Calculated properties

RPA@r2SCAN gives LiP3O8 in C2/m a formation energy of -2.17 eV per atom.
HSE06 gives trigonal FeBaTeO6 in P312 a formation energy of -1.68 eV per atom.